Ga2Al2P3Sb (space group #160) by SCAN (remark: doubtful: the gap is so narrow that the bands may be crossed or inverted) => calculated bandgap energy 0.09 eV
CuAg4In3 (space group #187) by MS-B86bl => calculated bandgap energy 0.00 eV